Task: estimate the HSE result for tetragonal AlCu₄Mg₃ in I4/mmm.
Answer: energy of formation -0.16 eV per atom

Q: What does r2SCAN+rVV10 give for Bi3PS3Te3 in Pm?
A: The energy of formation is -0.18 eV per atom.

Task: estimate the optPBE-vdW result for 3R-InAgO₂.
Answer: energy of formation -1.21 eV per atom

Q: What does r²SCAN give for orthorhombic Ag₂RaSiS₄ in I222?
A: The energy of formation is -1.05 eV per atom.

Q: What does optPBE-vdW give for orthorhombic Zn₂AgMgSe₄ in Ama2 (remark: doubtful: it includes the strain energy of another functional's geometry)?
A: The energy of formation is -0.63 eV per atom.

Task: estimate the HSE result for tetragonal Fe₃MnTe₄ in P4̄2m (remark: doubtful).
Answer: energy of formation -0.43 eV per atom

Q: What does HSE give for orthorhombic Mo₂NbGe₂Si₄ in Fmm2?
A: The energy of formation is -0.39 eV per atom.

Task: estimate the MACE-MPA-0 (machine-learned potential) result for tetragonal GaRh₅P in P4/mmm.
Answer: energy of formation -0.41 eV per atom